Computed values

Q: What does rev-vdW-DF2 give for W substituting for Sc at the coincidence interface of Al3Sc(111) with two sheets of graphene (1 solute per 0.87 nm², 3:16 surface-cell coincidence, twist 30°, graphene strain 1.8% and 1.8%) (remark: the same calculation in r2SCAN missed its lab check; an idealized interface, with no sites tried inside the graphene)?
A: The Rice-Wang change in the work of separation per solute atom (negative if embrittling) (solute on the Al3Sc fracture surface) is 0.01 eV.

Q: What does DD-PBE0 on HSE06 geometries give for a Pt_Zr center in monoclinic ZrO2 (charge +2, spin 1, about C1 symmetry, nucleus: O with 1 Pt at 1.93 Å and 2 Zr at 2.12 to 2.20 Å, 2.66 Å from the atom with the most spin) (remark: a lower, rearranged state exists)?
A: The isotropic ¹⁷O hyperfine coupling a is -4.18 MHz, the axial ¹⁷O hyperfine coupling b (A∥ = a + 2b) is -9.15 MHz, the quadrupole coupling eQVzz/h of ¹⁷O is -7.95 MHz and the net spin on the atom (in its Voronoi cell) is 0.112 electrons.

Task: estimate the r²SCAN result for a Ti_Ga center in CuAu-type InGaAs2 (μ_tot(q = +1) = 0 μB, μ_tot(q = 0) = 1 μB) (remark: one charge would lose its carrier to a band; such values missed their lab check).
Answer: relaxation energy (charge +1, from the geometry of charge 0) 0.12 eV, Huang Rhys factor (charge +1, from the geometry of charge 0) 5.4, effective phonon energy (charge +1, along the +1/0 configuration coordinate) 20 meV, relaxation energy (charge 0, from the geometry of charge +1) 0.12 eV, Huang Rhys factor (charge 0, from the geometry of charge +1) 5.4 and effective phonon energy (charge 0, along the +1/0 configuration coordinate) 20 meV

Task: estimate the HSE06 result for Au on Si's site next to interstitial Mn in diamond cubic Si (space group Fd-3m) (charge +1, spin 3/2, about C3v symmetry, nucleus: Si with 4 Si at 2.33 to 2.36 Å, 6.01 Å from the atom with the most spin, mean of 3 alike) (remark: may be spin-contaminated; sensitive to the k-mesh; the isotropic part lacks core polarization).
Answer: principal ²⁹Si hyperfine value (smallest in size) 2.27 MHz, principal ²⁹Si hyperfine value (middle in size) 2.55 MHz and principal ²⁹Si hyperfine value (largest in size) 5.66 MHz

Q: What does RPBE//rev-vdW-DF2 give for N2O* → N2* + O*, Ru(0001), 1.9 chd nm⁻² precoverage (1.59 nm² cell, chd: 1,3-cyclohexadiene)?
A: The activation barrier from the adsorbed reactant is 0.20 eV, the reverse activation barrier from the separately adsorbed products is 2.97 eV and the energy of the transition state relative to the gas-phase reactant is -0.19 eV.

Q: What does rev-vdW-DF2 give for the band of the symmetric Hf-O stretch of OH bonded to two Hf (mixed with the Hf-O stretch of OH bonded to Hf; one mode per cell) on amorphous HfO2 with 6.7 OH per nm² (1.2 nm² cell) (remark: such values missed their lab check in r2SCAN+rVV10; one small patch, and a learned potential made the glass; less sure, as it couples to atoms that were held)?
A: The harmonic wavenumber is 502 cm-1.

Task: estimate the BEEF-vdW on rev-vdW-DF2 geometries result for an ordered monolayer of the amine C6H7N (R-NH2 → RNH2*, R = phenyl) on bare tetragonal SrTiO3(001), SrO-ended (coverage 3.3 molecules nm⁻², 1 per surface cell) (remark: not checked against measurements).
Answer: reaction energy per molecule (from the uncoated surface and the gas, negative if favourable) -0.85 eV

Q: What does r²SCAN give for antipolar orthorhombic (Pbca) Hf0.5Zr0.5O2 with Sr on 6.25% of the cation sites and Ta on 12.5% of the cation sites (stress-free, one quasi-random Hf13Zr13Ta4Sr2O64 cell) (remark: not checked against measurements)?
A: The shortest edge of the pseudocubic cell is 5.042 Å, the middle edge of the pseudocubic cell is 5.098 Å and the longest edge of the pseudocubic cell is 5.264 Å.